Computed values

formula  method  remark  work of separation [J/m²]  work of adhesion (at most twice the metal's surface energy) [J/m²]  contact angle [degrees]
Ta(110) on top of ZrO2(110) (polar orthorhombic hafnia type)  r2SCAN+rVV10  this method failed a lab check: a work of adhesion's change between two substrates  2.37  2.37  99.8